DFT results

(101)-oriented CoNi$_{4}$ surface (I4/m, #87), 8.8 Å film
functional: HISS
theoretical band gap: 0.00 eV

(001)-oriented CoPd$_{2}$ surface (Immm, #71), 16.2 Å film
functional: PBEsol+SOC
WF: 4.74 eV

(010)-oriented Ta$_{2}$Nb$_{3}$Ru surface (Cmmm, #65), 20.4 Å film
functional: optB88-vdW
WF: 4.20 eV

AuHS (Aem2, #39)
functional: optB88-vdW
theoretical minimum vertical band gap: 2.297 eV

(100)-oriented Sr$_{2}$AlGeAs surface (P2$_{1}$/m, #11), 14.6 Å film
functional: GGA-PBEsol
valence band maximum below the vacuum level: 3.11 eV

Sc2Al3Ge2 (C2/m), (100) surface, 14.4 Å film
functional: GGA-PBEsol
WF: 4.04 eV

(010)-oriented TiNbMo$_{5}$ surface (Fmm2, #42), 11.2 Å film
functional: PET-OMAD-S (machine-learned potential)
surface energy per unit area: 2.65 J/m2

chalcopyrite CuGaS2 (I-42d), Sb substituting for Cu, 1 in 8
functional: r²SCAN+rVV10
remark: doubtful: it includes the strain energy of another functional's geometry
ΔE$_{sub}$: 3.42 eV